DFT results

- MgAlPSe [Pmn2$_1$]: r2SCANh energy of formation -1.1 eV/atom
- K$_2$PdPo$_2$ [Immm]: DFT (r2SCAN) energy of formation -0.8 eV/atom
- P4ON6 [C2]: r2SCAN+rVV10 energy of formation -0.7 eV/atom
- Mn$_5$WO$_{12}$ [Cmmm]: DFT (r2SCAN) energy of formation -2.1 eV/atom